First-principles data

We ran TASK on r2SCAN geometries on P-doped InGaZnO4 (R3m, 11.1% of Zn sites substituted, 1.4×10²¹ cm⁻³) (crystal with separate Ga and Zn layers, neutral dopants in a periodic supercell, undoped r2SCAN lattice parameters, Cs site symmetry, without SOC) (remark: not checked against measurements; the host is distorted throughout the cell; another form is close in energy, and other methods may prefer it) and found that its height of the Fermi level above the conduction band bottom for rigid-band doping of the pure crystal to the same free-electron density is 1.249 eV and its Fermi-level density of states N(EF) for the same number of electrons in rigid host bands is 2.1e+21 per eV per cm³. When ZnO (hexagonal, P63mc) with 6.25% Ti occupancy on the Zn site (2.6×10²¹ cm⁻³) (periodic charge-neutral dopants, lattice of the undoped crystal from r2SCAN, site point group m, no spin-orbit coupling) is calculated with HSE06 on r2SCAN geometries (remark: not checked against measurements; another form is close in energy, and other methods may prefer it), the height of the Fermi level above the conduction band bottom for rigid-band doping of the pure crystal to the same free-electron density is 1.760 eV and the Fermi-level density of states N(EF) for the same number of electrons in rigid host bands is 3.1e+21 per eV per cm³. When hexagonal wurtzite CdS (P6₃mc) containing 5.5×10²⁰ Br per cm³ on S sites, 2.78% of them (periodically repeated neutral impurity, at the pure host's r2SCAN+rVV10 lattice constants, SOC not included) is calculated with LAK on r2SCAN geometries (remark: not checked against measurements), the εF − εc for the undoped host with a jellium background at matched electron concentration is 0.887 eV. When AlP (space group F-43m) doped with 3.8×10²⁰ cm⁻³ Se occupying 1.56% of the P sublattice (periodic neutral impurities, r2SCAN lattice of the undoped host, spin-orbit coupling neglected) is calculated with LAK on r2SCAN geometries (remark: not checked against measurements), the EF − EC is 0.204 eV.